According to r2SCAN on HSE06 geometries, a hydrogen–vacancy defect pair (H_i–V_Si) in 4H-SiC (4H polytype, charge -2, spin 1/2, on the quasi-cubic site of Si, about C1 symmetry, nucleus: Si with 4 C at 1.84 to 1.90 Å, 1.84 Å from the atom with the most spin) has a net spin on the atom (in its Voronoi cell) of 0.011 electrons.